Simulation summary

DFT (r2SCAN) run on hexagonal HfV2 (P6_3/mmc) finished: D(EF) with spin-orbit interaction = 1.43 per eV per atom, atomization energy per atom with SOC = 5.08 eV per atom
DFT (r2SCAN) run on orthorhombic NbNiTa (Ima2) finished: D(EF) with spin-orbit interaction = 1.04 per eV per atom, atomization energy per atom with SOC = 6.36 eV per atom
DFT (r2SCAN) run on hexagonal AsBiC2Zr4 (P-6m2) finished: D(EF) with spin-orbit interaction = 0.48 per eV per atom
DFT (r2SCAN) run on tetragonal Hf3Ru2 (P4/mmm) finished: D(EF) with spin-orbit interaction = 0.48 per eV per atom, atomization energy per atom with SOC = 6.73 eV per atom
DFT (r2SCAN) run on Sc5Sn2As (I4/mcm) finished: D(EF) with spin-orbit interaction = 0.79 per eV per atom
DFT (r2SCAN) run on monoclinic Ba3CuO9Os2 (C2/m) finished: D(EF) with spin-orbit interaction = 0.42 per eV per atom
DFT (r2SCAN) run on tetragonal BiCrPd6 (P4/mmm) finished: D(EF) with spin-orbit interaction = 0.79 per eV per atom
DFT (r2SCAN) run on triclinic O18Pa5Sr5 (P-1) finished: D(EF) with spin-orbit interaction = 0.26 per eV per atom